An O_i^0 center in ThP2S6 in P4_2/m, No. 84 (pure-element reservoirs, 36-atom supercell) was studied in PBEsol, where its formation enthalpy equals -2.13 eV.
A S_i^0 center in Cd3Zn4S7 in Cm, No. 8 (pure-element reservoirs, 28-atom supercell) was studied in r2SCAN+D3(BJ)-ATM, where its formation enthalpy equals 1.54 eV.
Within PBEsol, a V_As^0 center (site 2 of 2) in InGaAs2 in Pmc2_1, No. 26 (pure-element reservoirs, 32-atom supercell) is found to have a formation enthalpy of 2.40 eV.
An Al_P^0 center (site 5 of 7) in InGaAl5P7 in R3m, No. 160 (pure-element reservoirs, 42-atom supercell) was studied in AM05 (remark: doubtful: it includes the strain energy of another functional's geometry), where its formation enthalpy equals 4.10 eV.
A V_Pd^0 center in Rh2Pd in P-3m1, No. 164 (Pd-rich limit, 27-atom supercell) was studied in PBEsol, where its formation enthalpy equals 1.53 eV.
Within PET-OMAD-S (machine-learned potential), a Cu_Mg^0 center in Mg2Pd3Cu3 in Pmmm, No. 47 (pure-element reservoirs, 32-atom supercell) is found to have a formation enthalpy of 1.10 eV.
Within HSE06, a Ga_i^0 center in Ba2GaAsO in P-1, No. 2 (pure-element reservoirs, 30-atom supercell) (remark: doubtful: it includes the strain energy of another functional's geometry) is found to have a formation enthalpy of 1.61 eV.
Within PBEsol, a V_Ca^0 center in Ca2YCu9 in C2/m, No. 12 (pure-element reservoirs, 36-atom supercell) is found to have a formation enthalpy of 1.12 eV.